Simulation summary

[r2SCAN+rVV10 shifted to the HSE06 gap] CH7N7O4 in No. 7: refractive index in the long-wavelength limit = 1.70, ε∞ = 2.91, n(589 nm) = 1.74, birefringence in the long-wavelength limit = 0.342, Δn at 589 nm = 0.375, Abbe's number = 25
[r2SCAN shifted to the HSE06 gap] LiC4PN4F2 in No. 57: refractive index in the long-wavelength limit = 1.54, ε∞ = 2.37, n(589 nm) = 1.56, birefringence in the long-wavelength limit = 0.060, Δn at 589 nm = 0.064, Abbe's number = 46
[r2SCAN+rVV10 shifted to the HSE06 gap] LiLuCl4 in P2/c: refractive index in the long-wavelength limit = 1.78, ε∞ = 3.17, n(589 nm) = 1.81, birefringence in the long-wavelength limit = 0.024, Δn at 589 nm = 0.026, Abbe's number = 43
[r2SCAN+rVV10 shifted to the HSE06 gap] TcK2I2Br4 in No. 12: refractive index in the long-wavelength limit = 2.19, ε∞ = 4.77, n(589 nm) = 2.52, birefringence in the long-wavelength limit = 0.169, Δn at 589 nm = 0.354, photon energy at which the direct absorption coefficient reaches 1 μm⁻¹ = 2.41 eV
[r2SCAN+rVV10 shifted to the HSE06 gap] Na2HgOBr2 in Cmcm: refractive index in the long-wavelength limit = 1.77, ε∞ = 3.12, n(589 nm) = 1.81, birefringence in the long-wavelength limit = 0.108, Δn at 589 nm = 0.118, Abbe's number = 26
[r2SCAN shifted to the HSE06 gap + SOC] Bi3RbS5 in No. 62: refractive index in the long-wavelength limit = 3.22, ε∞ = 10.4, n(589 nm) = 4.02, birefringence in the long-wavelength limit = 0.191, Δn at 589 nm = 0.494, photon energy at which the direct absorption coefficient reaches 1 μm⁻¹ = 1.68 eV
[r2SCAN shifted to the HSE06 gap] CuK2F8 in No. 12: refractive index in the long-wavelength limit = 1.63, ε∞ = 2.65, n(589 nm) = 1.71, birefringence in the long-wavelength limit = 0.080, Δn at 589 nm = 0.076, photon energy at which the direct absorption coefficient reaches 1 μm⁻¹ = 2.39 eV
[r2SCAN+rVV10 shifted to the HSE06 gap] C2H8CdCl2N4S2 in No. 31: refractive index in the long-wavelength limit = 1.84, ε∞ = 3.40, n(589 nm) = 1.89, birefringence in the long-wavelength limit = 0.251, Δn at 589 nm = 0.276, Abbe's number = 27
[r2SCAN shifted to the HSE06 gap + SOC] BiLu3O3 in No. 12: refractive index in the long-wavelength limit = 3.13, ε∞ = 9.77, n(589 nm) = 3.05, birefringence in the long-wavelength limit = 0.873, Δn at 589 nm = 0.582, photon energy at which the direct absorption coefficient reaches 1 μm⁻¹ = 0.97 eV
[r2SCAN shifted to the HSE06 gap] KCsC4N6 in No. 15: refractive index in the long-wavelength limit = 1.65, ε∞ = 2.73, n(589 nm) = 1.68, birefringence in the long-wavelength limit = 0.259, Δn at 589 nm = 0.280, Abbe's number = 35
[r2SCAN+rVV10 shifted to the HSE06 gap] TcTl2Br2Cl4 in No. 139: refractive index in the long-wavelength limit = 2.20, ε∞ = 4.84, n(589 nm) = 2.32, birefringence in the long-wavelength limit = 0.038, Δn at 589 nm = 0.064, Abbe's number = 11
[r2SCAN+rVV10 shifted to the HSE06 gap] Ca2SrBaTe4 in No. 10: refractive index in the long-wavelength limit = 2.39, ε∞ = 5.72, n(589 nm) = 2.58, birefringence in the long-wavelength limit = 0.010, Δn at 589 nm = 0.018, photon energy at which the direct absorption coefficient reaches 1 μm⁻¹ = 3.03 eV
[r2SCAN shifted to the HSE06 gap] Bi2KSbO6 in No. 146: refractive index in the long-wavelength limit = 2.19, ε∞ = 4.78, n(589 nm) = 2.28, birefringence in the long-wavelength limit = 0.058, Δn at 589 nm = 0.069, Abbe's number = 17
[r2SCAN shifted to the HSE06 gap] Rb3Pa2PuO9 in P-3m1: refractive index in the long-wavelength limit = 2.03, ε∞ = 4.14, n(589 nm) = 2.10, birefringence in the long-wavelength limit = 0.006, Δn at 589 nm = 0.006, Abbe's number = 20
[r2SCAN shifted to the HSE06 gap + SOC] YPb2TlCl8 in No. 10: refractive index in the long-wavelength limit = 1.94, ε∞ = 3.78, n(589 nm) = 2.01, birefringence in the long-wavelength limit = 0.065, Δn at 589 nm = 0.069, Abbe's number = 19
[r2SCAN+rVV10 shifted to the HSE06 gap] VK4P2S9 in No. 33: refractive index in the long-wavelength limit = 2.10, ε∞ = 4.40, n(589 nm) = 2.22, birefringence in the long-wavelength limit = 0.129, Δn at 589 nm = 0.162, photon energy at which the direct absorption coefficient reaches 1 μm⁻¹ = 2.61 eV
[r2SCAN+U shifted to the HSE06 gap] CrK2Cl3F in No. 71: refractive index in the long-wavelength limit = 1.63, ε∞ = 2.67, n(589 nm) = 1.67, birefringence in the long-wavelength limit = 0.150, Δn at 589 nm = 0.205, Abbe's number = 20
[r2SCAN shifted to the HSE06 gap + SOC] Tl2Cd3Sb3 in No. 12: refractive index in the long-wavelength limit = 5.41, ε∞ = 29.3, n(589 nm) = 4.66, birefringence in the long-wavelength limit = 0.902, Δn at 589 nm = 0.281, photon energy at which the direct absorption coefficient reaches 1 μm⁻¹ = 0.47 eV
[r2SCAN+rVV10 shifted to the HSE06 gap] TiAgCsCl6 in No. 149: refractive index in the long-wavelength limit = 1.84, ε∞ = 3.37, n(589 nm) = 1.99, birefringence in the long-wavelength limit = 0.093, Δn at 589 nm = 0.213, photon energy at which the direct absorption coefficient reaches 1 μm⁻¹ = 2.52 eV
[r2SCAN shifted to the HSE06 gap] InAg2BS4 in No. 82: refractive index in the long-wavelength limit = 2.53, ε∞ = 6.42, n(589 nm) = 2.74, birefringence in the long-wavelength limit = 0.032, Δn at 589 nm = 0.021, photon energy at which the direct absorption coefficient reaches 1 μm⁻¹ = 2.47 eV
[r2SCAN shifted to the HSE06 gap] PuSr2CsO5 in No. 71: refractive index in the long-wavelength limit = 1.90, ε∞ = 3.63, n(589 nm) = 1.94, birefringence in the long-wavelength limit = 0.102, Δn at 589 nm = 0.110, Abbe's number = 30
[r2SCAN+rVV10 shifted to the HSE06 gap] AuGaSe2 in Cc: refractive index in the long-wavelength limit = 2.88, ε∞ = 8.28, n(589 nm) = 3.21, birefringence in the long-wavelength limit = 0.199, Δn at 589 nm = 0.174, photon energy at which the direct absorption coefficient reaches 1 μm⁻¹ = 2.46 eV
[r2SCAN+rVV10 shifted to the HSE06 gap] Cu2Rb3Cl7 in No. 68: refractive index in the long-wavelength limit = 2.01, ε∞ = 4.04, n(589 nm) = 2.30, birefringence in the long-wavelength limit = 0.139, Δn at 589 nm = 0.215, photon energy at which the direct absorption coefficient reaches 1 μm⁻¹ = 2.48 eV
[r2SCAN+U shifted to the HSE06 gap] V4O7F5 in No. 1: refractive index in the long-wavelength limit = 2.08, ε∞ = 4.34, n(589 nm) = 2.20, birefringence in the long-wavelength limit = 0.608, Δn at 589 nm = 0.741, photon energy at which the direct absorption coefficient reaches 1 μm⁻¹ = 2.82 eV
[r2SCAN+U shifted to the HSE06 gap] BaCrB2O6 in No. 2: refractive index in the long-wavelength limit = 2.14, ε∞ = 4.60, n(589 nm) = 2.33, birefringence in the long-wavelength limit = 0.633, Δn at 589 nm = 0.785, photon energy at which the direct absorption coefficient reaches 1 μm⁻¹ = 1.90 eV
[r2SCAN+rVV10 shifted to the HSE06 gap] C40H26K2O8 in C2/c: refractive index in the long-wavelength limit = 1.96, ε∞ = 3.85, n(589 nm) = 2.10, birefringence in the long-wavelength limit = 0.650, Δn at 589 nm = 0.901, photon energy at which the direct absorption coefficient reaches 1 μm⁻¹ = 3.36 eV
[r2SCAN shifted to the HSE06 gap] GaCo4CuSe8 in No. 216: refractive index in the long-wavelength limit = 3.73, ε∞ = 13.9, n(589 nm) = 4.92, photon energy at which the direct absorption coefficient reaches 1 μm⁻¹ = 1.56 eV, calculated absorption edge offset above Eg = 0.61 eV, photon energy at which the direct absorption coefficient reaches 10 μm⁻¹ = 1.74 eV
[r2SCAN shifted to the HSE06 gap] Cu3P2O8 in No. 14: refractive index in the long-wavelength limit = 1.87, ε∞ = 3.49, n(589 nm) = 1.92, birefringence in the long-wavelength limit = 0.045, Δn at 589 nm = 0.058, Abbe's number = 21
[r2SCAN+rVV10 shifted to the HSE06 gap] TlKCl4 in No. 88: refractive index in the long-wavelength limit = 1.79, ε∞ = 3.21, n(589 nm) = 1.85, birefringence in the long-wavelength limit = 0.034, Δn at 589 nm = 0.039, Abbe's number = 19
[r2SCAN shifted to the HSE06 gap] Nb2HgRa3O9 in No. 164: refractive index in the long-wavelength limit = 2.16, ε∞ = 4.69, n(589 nm) = 2.23, birefringence in the long-wavelength limit = 0.018, Δn at 589 nm = 0.019, Abbe's number = 26
[r2SCAN+rVV10 shifted to the HSE06 gap] C11H11N3O6S in Cc: refractive index in the long-wavelength limit = 1.77, ε∞ = 3.15, n(589 nm) = 1.84, birefringence in the long-wavelength limit = 0.172, Δn at 589 nm = 0.216, Abbe's number = 12
[r2SCAN shifted to the HSE06 gap + SOC] AlPoBr in No. 14: refractive index in the long-wavelength limit = 2.40, ε∞ = 5.77, n(589 nm) = 2.64, birefringence in the long-wavelength limit = 0.237, Δn at 589 nm = 0.401, photon energy at which the direct absorption coefficient reaches 1 μm⁻¹ = 2.58 eV